First-principles data

- tetragonal rutile tin dioxide, nearest-neighbor In_Sn–Sb_Sn pair, charge +1, spin 1/2, about Cs symmetry, nucleus: Sn with 6 O at 2.05 to 2.08 Å, 4.77 Å from the atom with the most spin, mean of 2 alike: DD-PBE0 on HSE06 geometries (remark: the isotropic part lacks core polarization) Fermi contact term of the ¹¹⁹Sn hyperfine interaction 16.7 MHz, anisotropic ¹¹⁹Sn hyperfine coupling constant b (A∥ = a + 2b) -0.88 MHz
- monoclinic hafnia (P21/c, no. 14), nearest-neighbor Si_Hf–Sn_Hf pair, charge +1, spin 1/2, about C1 symmetry, nucleus: Sn with 6 O at 1.99 to 2.11 Å, part of the defect, 4.86 Å from the atom with the most spin: r²SCAN on HSE06 geometries (remark: the isotropic part lacks core polarization) Fermi contact term of the ¹¹⁹Sn hyperfine interaction 0.59 MHz, anisotropic ¹¹⁹Sn hyperfine coupling constant b (A∥ = a + 2b) -0.28 MHz